First-principles data

1. AcCuTeO6 in P312: r2SCAN shifted to the HSE06 gap refractive index in the long-wavelength limit 2.06, high-frequency dielectric constant 4.25, optical constant n at 589 nm 2.18, birefringence Δn at long wavelengths 0.128, optical birefringence at 589 nm 0.192, Abbe number 9.3
2. KSn₂Se₄ in Cm, No. 8: r2SCAN+rVV10 elastic modulus c46 -1.4 GPa